Formula & Case & Method & Breaking tantalum–chlorine bond distance [Å] & Ta–Cl Mayer BO (bond being broken) & Breaking hydrogen–sulfur bond distance [Å] & H–S Mayer BO (bond being broken) & Incipient Ta–S bond distance [Å] & Mayer bond order of the developing tantalum–sulfur bond \\
\hline
transition state for the gas-phase protolysis reaction TaCl5 + CH3SH → Ta(CH3S)Cl4 + HCl & S = 0 pathway & ωB97X-D3(BJ) & 2.72 & 0.45 & 1.82 & 0.28 & 2.49 & 0.90 \\